Calculated properties

We ran MS-PBEl on Al2MgSe4 (Ama2) (remark: doubtful: it includes the strain energy of another functional's geometry) and found that its energy of formation is -0.99 eV/atom. We ran PET-MAD-S 1.6 (machine-learned potential) on GeS7Sn3Te (P3m1) (remark: doubtful: it includes the strain energy of another functional's geometry) and found that its energy of formation is -0.36 eV/atom. When C6H18Cl4P2Si (P21/c) (at 0.5 GPa) is calculated with HSE06+D3, the longest distance from H to its first shell of neighbours is 1.091 Å and the change in volume is -3.687 %. We ran ωB97X on AlO6Pb2Ta (I4/m) (at 6 GPa) and found that its calculated smallest direct gap is 9.244 eV. We ran DFT (LDA) on CoCu5In4 (P3m1) (remark: doubtful: it includes the strain energy of another functional's geometry) and found that its energy of formation is 0.37 eV/atom. We ran HSE06+D3(BJ) on C6H2F4 (P21/c) and found that its mean electron mass is 2.31 m_e. When F5FeRb2 (P4/mmm) (+3% [001] uniaxial strain, lateral dimensions fixed) is calculated with DFT-r2SCAN, the net moment is 0.00 μB/atom. We ran DFT-r2SCAN on AsBInP (Pmn21) and found that its mean electron mass is 0.35 m_e.